Simulation summary

compound & case & theory & remark & thermochemical threshold at 0 K [eV] \\
\hline
gas-phase dissociative electron attachment e⁻ + RuCpH(CO)2 → RuCp(CO)2⁻ + H & - & B2GP-PLYP-D3(BJ)//ωB97X-D3(BJ) & not checked against measurements & 1.03 \\
MoH⁺ formation from gas-phase Mo(O)H (e⁻ + Mo(O)H → MoH⁺ + O + 2e⁻) & - & r2SCAN-D4//ωB97X-D3(BJ) & not checked against measurements & 13.84 \\
formation of the NH3⁺/AlCl3⁻ ion pair in electron collisions with free AlCl3(NH3) molecules & - & B2GP-PLYP-D3(BJ)//ωB97X-D3(BJ) & not checked against measurements & 10.31 \\
gas-phase ion-pair formation e⁻ + Mg(OMe) → Mg⁺ + OCH3⁻ + e⁻ & - & PBE0-D3(BJ)//ωB97X-D3(BJ) & not checked against measurements & 8.58 \\
the gas-phase dissociative electron attachment e⁻ + Si(nBu)F3 → Si(nBu)F2⁻ + F & - & r2SCAN-D4//ωB97X-D3(BJ) & not checked against measurements & 5.47 \\
the gas-phase dissociative electron attachment e⁻ + BHMe2 → BMe2⁻ + H & - & r2SCAN-D4//ωB97X-D3(BJ) & not checked against measurements & 4.34 \\
gas-phase EI fragmentation pathway C2H5F + e⁻ → CH3CHF + H⁺ + 2e⁻ & parent molecule: fluoroethane & CCSD(T)//ωB97X-D3(BJ) & - & 17.81 \\
gas-phase dissociative electron attachment e⁻ + GeMe3Br → GeMe3 + Br⁻ & - & r2SCAN-D4//ωB97X-D3(BJ) & not checked against measurements & 0.53 \\
gas-phase ion-pair formation e⁻ + GeHMe2Cl → GeMe2Cl⁺ + H⁻ + e⁻ & - & ωB97M-V//ωB97X-D3(BJ) & not checked against measurements & 9.64 \\
gas-phase EI fragmentation pathway PbH4 + e⁻ → PbH3 + H⁺ + 2e⁻ & - & ωB97M-V//ωB97X-D3(BJ) & not checked against measurements & 16.31 \\
gas-phase dissociative ionization e⁻ + ScCl2(OEt) → ScCl2 + OEt⁺ (rearranged) + 2 e⁻ & - & B2GP-PLYP-D3(BJ)//ωB97X-D3(BJ) & not checked against measurements & 11.60 \\
gas-phase dissociative ionization e⁻ + ZnMe(tBu) → Zn(tBu) + CH3⁺ + 2 e⁻ & - & r2SCAN-D4//ωB97X-D3(BJ) & not checked against measurements & 12.86 \\